Calculations on a (001)-oriented ZrIr$_{2}$Si surface (space group Cmcm) (6.9 Å thin film) with v2-sregTM yield an electron work function of 4.63 eV. With GGA-PBEsol, we obtain for a 2D slab of TaGeTe$_{4}$ an electron work function of 4.45 eV. Calculations on a (11$\bar{2}$0)-oriented Nb$_{4}$B$_{2}$SnGe surface (space group P$\bar{6}$m2) (6.5 Å thin film) with r²SCAN yield an electron work function of 4.04 eV. With HSEsol, we obtain for the (010) surface of Ir6Zn5Ge (space group Cmmm) (19.1 Å film) an electron work function of 4.99 eV. With HSE, we obtain for a (001)-oriented Pd$_{8}$InGa$_{2}$ surface (space group Immm) (12.1 Å thin film) an electron work function of 4.76 eV. Calculations on the (110) surface of TiPt (space group P4/mmm) (5.9 Å film) with r2SCAN+SOC yield an electron work function of 4.37 eV. With HSE, we obtain for a (110)-oriented Ta$_{4}$NbW surface (space group P4/mmm) (9.2 Å thin film) an electron work function of 4.90 eV. With HSE, we obtain for a (11$\bar{2}$0)-oriented Ge$_{5}$Si$_{4}$C surface (space group R3m) (5.7 Å thin film) an electron work function of 4.62 eV. Calculations on a (010)-oriented Ti$_{3}$VC$_{2}$N$_{2}$ surface (space group Cm) (7.4 Å thin film) with GGA-PBEsol yield an electron work function of 3.65 eV. Calculations on a (110)-oriented film of Hf$_{3}$RuZn$_{2}$ (ca. 9 Å thick) with HLE17 yield an electron work function of 4.59 eV. Calculations on a (110)-oriented TiNbV surface (space group P4/nmm) (8.9 Å thin film) with SCAN+rVV10 yield an electron work function of 4.69 eV. Calculations on the (110) facet of tetragonal Zr2Pt2AlBi (space group I-42d) (d_slab = 6.7 Å) with GGA-PBEsol yield an electron work function of 4.03 eV. Calculations on a (100)-oriented CaSc$_{2}$Zn$_{9}$ surface (space group C2/m) (4.3 Å thin film) with SG4 yield an electron work function of 3.76 eV. With GGA-PBEsol, we obtain for a (001)-oriented Ta$_{4}$WC$_{5}$ surface (space group I4/mmm) (11.0 Å thin film) (remark: doubtful) an electron work function of 3.61 eV. Calculations on a (100)-oriented SrIrCoB$_{2}$ surface (space group I$\bar{4}$m2) (5.6 Å thin film) with BEEF-vdW yield an electron work function of 4.20 eV. With HISS, we obtain for the (11-20) surface of Nb2WMoC4 (space group P3m1) (5.9 Å film) an electron work function of 4.09 eV.